- Cl-atom loss on electron ionization of gaseous SnF2Cl (products: SnF2⁺ + Cl + 2 e⁻): r2SCAN-D4//ωB97X-D3(BJ) (remark: not checked against measurements) thermodynamic threshold energy at 0 K 12.66 eV
- gas-phase dissociative ionization e⁻ + Ga(CH2tBu)Cl2 → GaCl2⁺ + CH2tBu + 2 e⁻: B2GP-PLYP-D3(BJ)//ωB97X-D3(BJ) (remark: not checked against measurements) thermodynamic threshold energy at 0 K 11.27 eV
- dissociative attachment of a free electron to InCl(OH) (gas phase, products In(OH)⁻ and Cl): ωB97M-V//ωB97X-D3(BJ) (remark: not checked against measurements) thermodynamic threshold energy at 0 K 1.97 eV
- dissociative attachment (e + Ag(OH) → OH⁻ + Ag, gas phase): B2GP-PLYP-D3(BJ)//ωB97X-D3(BJ) (remark: not checked against measurements) thermodynamic threshold energy at 0 K 0.57 eV
- gas-phase dissociative ionization e⁻ + SiH2(iPr) → SiH2 + iPr⁺ + 2 e⁻: r2SCAN-D4//ωB97X-D3(BJ) (remark: not checked against measurements) thermodynamic threshold energy at 0 K 9.96 eV
- gas-phase dissociative electron attachment e⁻ + Ti(OMe)2 → Ti(OMe)⁻ + OCH3: ωB97M-V//ωB97X-D3(BJ) (remark: not checked against measurements) thermodynamic threshold energy at 0 K 4.10 eV
- gas-phase ion-pair formation e⁻ + PH2Et → PHEt⁺ (rearranged) + H⁻ + e⁻: B2GP-PLYP-D3(BJ)//ωB97X-D3(BJ) (remark: not checked against measurements) thermodynamic threshold energy at 0 K 10.81 eV
- gas-phase ion-pair formation e⁻ + AlMe(CF3) → Al(CF3)⁺ + CH3⁻ + e⁻: r2SCAN-D4//ωB97X-D3(BJ) (remark: not checked against measurements) thermodynamic threshold energy at 0 K 10.53 eV
- gas-phase ion-pair formation e⁻ + Sn(iPr)(NMe2)2 → Sn(NMe2)2⁻ + iPr⁺ + e⁻: ωB97M-V//ωB97X-D3(BJ) (remark: not checked against measurements) thermodynamic threshold energy at 0 K 7.43 eV
- the gas-phase dissociative electron attachment e⁻ + SeCl(SMe) → SeCl⁻ + SMe: ωB97M-V//ωB97X-D3(BJ) (remark: not checked against measurements) thermodynamic threshold energy at 0 K -0.01 eV
- the gas-phase dissociative ionization e⁻ + SiF4(NH3) → SiF4 + NH3⁺ + 2 e⁻: B2GP-PLYP-D3(BJ)//ωB97X-D3(BJ) (remark: not checked against measurements) thermodynamic threshold energy at 0 K 10.32 eV
- gas-phase electron-impact dissociative ionization RuBr(CO)3 + e⁻ → CO⁺ + RuBr(CO)2 + 2e⁻: PBE0-D3(BJ)//ωB97X-D3(BJ) (remark: not checked against measurements) thermodynamic threshold energy at 0 K 15.31 eV
- the gas-phase ion-pair formation e⁻ + POF2 → POF⁺ + F⁻ + e⁻: B2GP-PLYP-D3(BJ)//ωB97X-D3(BJ) (remark: not checked against measurements) thermodynamic threshold energy at 0 K 11.79 eV
- dipolar dissociation (DD) channel e⁻ + CF3SO3H → F⁻ + [CF2SO2OH]⁺ + e⁻ (gas phase), parent molecule: trifluoromethanesulfonic acid: PBE0-D3(BJ)//ωB97X-D3(BJ) (remark: not checked against measurements) thermodynamic threshold energy at 0 K 10.88 eV
- gas-phase dissociative electron attachment e⁻ + guan → (CH3)2CHNCNCH(CH3)2 + NMe2⁻, parent molecule: the neutral radical of the N,N'-diisopropyl-2-dimethylamidoguanidinato ligand: B2GP-PLYP-D3(BJ)//ωB97X-D3(BJ) (remark: not checked against measurements) thermodynamic threshold energy at 0 K 0.10 eV
- loss of O⁻ from HCHO on gas-phase electron attachment to leave neutral CH2: PBE0-D3(BJ)//ωB97X-D3(BJ) (remark: not checked against measurements) thermodynamic threshold energy at 0 K 6.12 eV
- the gas-phase dissociative ionization e⁻ + AsH2(OEt) → AsH2⁺ + OEt + 2 e⁻: ωB97M-V//ωB97X-D3(BJ) (remark: not checked against measurements; a structure keeps a stray imaginary mode) thermodynamic threshold energy at 0 K 12.07 eV
- gas-phase electron-impact dissociative ionization In(NH2)3 + e⁻ → NH2⁺ + In(NH2)2 + 2e⁻: PBE0-D3(BJ)//ωB97X-D3(BJ) (remark: not checked against measurements) thermodynamic threshold energy at 0 K 13.99 eV
- gas-phase ion-pair formation e⁻ + HfCl2(OtBu) → HfCl2⁻ + OtBu⁺ (rearranged) + e⁻: B2GP-PLYP-D3(BJ)//ωB97X-D3(BJ) (remark: not checked against measurements) thermodynamic threshold energy at 0 K 10.02 eV
- gas-phase DEA pathway of SiCl3(OSiH3) with SiCl3⁻ as the ionic fragment and SiH3O as the neutral fragment: r2SCAN-D4//ωB97X-D3(BJ) (remark: not checked against measurements) thermodynamic threshold energy at 0 K 2.74 eV
- H-atom loss on electron ionization of gaseous WHCl (products: WCl⁺ + H + 2 e⁻): B2GP-PLYP-D3(BJ)//ωB97X-D3(BJ) (remark: not checked against measurements) thermodynamic threshold energy at 0 K 10.81 eV
- gas-phase dissociative electron attachment e⁻ + Sn(tBu)(NMe2) → Sn(tBu) + NMe2⁻: B2GP-PLYP-D3(BJ)//ωB97X-D3(BJ) (remark: not checked against measurements) thermodynamic threshold energy at 0 K 2.26 eV
- the gas-phase dissociative electron attachment e⁻ + Ti(SiMe3)Cl3 → Ti(SiMe3)Cl2⁻ + Cl: r2SCAN-D4//ωB97X-D3(BJ) (remark: not checked against measurements) thermodynamic threshold energy at 0 K 2.88 eV
- electron-induced dipolar dissociation of gaseous MoO(NH2) into MoO⁺ and NH2⁻: CCSD(T)//ωB97X-D3(BJ) (remark: not checked against measurements; some of this molecule's thresholds have a large triples correction; a ground state's spin is unsure) thermodynamic threshold energy at 0 K 10.74 eV
- the gas-phase dissociative electron attachment e⁻ + SiH2(OiPr) → SiH2 + OiPr⁻: B2GP-PLYP-D3(BJ)//ωB97X-D3(BJ) (remark: not checked against measurements) thermodynamic threshold energy at 0 K 2.11 eV
- the gas-phase dissociative ionization e⁻ + AgCl(CO) → AgCl + CO⁺ + 2 e⁻: ωB97M-V//ωB97X-D3(BJ) (remark: not checked against measurements) thermodynamic threshold energy at 0 K 15.19 eV
- the gas-phase dissociative ionization e⁻ + InMe(O2CH) → InMe + O2CH⁺ (rearranged) + 2 e⁻: CCSD(T)//ωB97X-D3(BJ) (remark: not checked against measurements) thermodynamic threshold energy at 0 K 10.50 eV
- gas-phase dissociative ionization e⁻ + MoCl(NMe2) → MoCl⁺ + NMe2 + 2 e⁻: B2GP-PLYP-D3(BJ)//ωB97X-D3(BJ) (remark: not checked against measurements) thermodynamic threshold energy at 0 K 11.18 eV
- the gas-phase dissociative ionization e⁻ + Fe(chd)(CO)2 → Fe(chd)(CO) + CO⁺ + 2 e⁻, chd: 1,3-cyclohexadiene: ωB97M-V//ωB97X-D3(BJ) (remark: not checked against measurements; the double hybrid and the other functionals disagree; a ground state's spin is unsure; spin-contaminated) thermodynamic threshold energy at 0 K 15.26 eV
- GaCl(OH) + Cl⁺ + 2e⁻ channel in the electron ionization of gas-phase GaCl2(OH): ωB97M-V//ωB97X-D3(BJ) (remark: not checked against measurements) thermodynamic threshold energy at 0 K 17.17 eV
- the gas-phase dissociative electron attachment e⁻ + ZrCp(OH)2 → ZrCp(OH) + OH⁻: r2SCAN-D4//ωB97X-D3(BJ) (remark: not checked against measurements) thermodynamic threshold energy at 0 K 3.71 eV
- gas-phase dissociative ionization e⁻ + SiH3(iBu) → SiH3⁺ + iBu + 2 e⁻: r2SCAN-D4//ωB97X-D3(BJ) (remark: not checked against measurements) thermodynamic threshold energy at 0 K 11.61 eV